Simulation summary

a Si vacancy containing 3 H atoms close to the interface between Si₂N₂O and the underlying Si(001) (3.5 Å into the Si from interface 1) was studied in HSE06 (remark: one site in one model; a broken-symmetry spin state; an unsure charge correction; not checked against measurements), where its binding energy (positive if bound) relative to 3 separate atoms of interstitial H 8.4 Å into the Si (Fermi level at the VBM of Si) equals 6.89 eV and its binding energy (positive if bound) relative to 3 separate atoms of interstitial H 8.4 Å into the Si (Fermi level at mid-gap of Si) equals 7.89 eV.